When an O atom (bonded to C; accepting an H bond from O; one of 5 alike) of intact adsorbed dicobalt hexacarbonyl tert-butylacetylene on hydroxylated monoclinic ZrO2(-111), with 4.5 bridging OH per nm² (coverage 0.75 per nm²) is calculated with r2SCAN on r2SCAN+rVV10 geometries (remark: at best metastable, as a reacted form is lower), the O Bader charge (ground state) is -1.18 e and the peak-to-peak variation of the initial-state oxygen 1s shift among like atoms is 0.21 eV.

When the Ti-Li pair (Ti_Hf–Li_i) in m-HfO2 (charge +1, atom: O with 1 Ti at 1.95 Å, 1 Li at 2.10 Å and 2 Hf at 2.15 to 2.21 Å, 2.0 Å from the defect) is calculated with r²SCAN, the net Bader charge on O in the ground state is -1.28 e and the change in O Bader charge relative to the perfect crystal is 0.01 e.